compound & space group & case & theory & remark & calculated smallest direct gap [eV] & observed \\
\hline
LaAuSTe & R-3m & - & HSE06+D3(BJ) & doubtful & 0.271 & - \\
ZrSnSe4 & Pmn21 & sheet, 3 layers & HSE06+D3(BJ) & doubtful & 0.789 & - \\
Sc$_{2}$S$_{3}$ (scandium sesquisulfide) & P$\bar{3}$m1 & two-dimensional crystal, 2 monolayers & evGW0@r2SCAN & - & 4.516 & bulk Sc2S3 (Fddd): band gap 2.78 eV \\
(100)-oriented Li$_{4}$OBr$_{2}$ surface & I4/mmm & film thickness 7.8 Å & PBEsol & - & 4.036 & - \\